First-principles data

DFT-HSE06 run on monoclinic barium magnesium aluminum antimonide (Ba2MgAl2Sb4) in C2/m, No. 12 finished: calculated bandgap energy = 0.26 eV
DFT-HSE06 run on tetragonal Sr2Eu2P2O in I4/mmm, No. 139 finished: calculated bandgap energy = 0.44 eV
DFT-HSE06 run on triclinic C17H12N2O4 in P-1, No. 2 finished: calculated bandgap energy = 2.76 eV
DFT-HSE06 run on Na3N in P6/mmm finished: calculated bandgap energy = 0.00 eV